monoclinic Cs$_2$Cu$_2$HfSe$_4$ (P2, #3), C222 ordering, 50% unlike pairs / DFT-PBEsol (remark: doubtful: it relaxed to a cell whose proportions differ from the given one's by over 8%) / energy per atom referenced to the C222-ordered phase with 100% unlike pairs 47.27 meV per atom
monoclinic Cs$_2$Ag$_2$ZrSe$_4$ (C2, #5) / LC-ωPBE (remark: doubtful: it includes the strain energy of another functional's geometry) / energy per atom referenced to the C222-ordered phase with 100% unlike pairs 138.7 meV per atom
triclinic Rb$_2$Li$_2$ZrS$_4$ (P1, #1) / mBEEF (remark: doubtful: it includes the strain energy of another functional's geometry) / energy per atom referenced to the C222-ordered phase with 100% unlike pairs 114.2 meV per atom